La$_4$H$_9$ (space group I4/mmm) / r2SCAN+rVV10, from the Fermi surface / average plasma frequency: 2.72 eV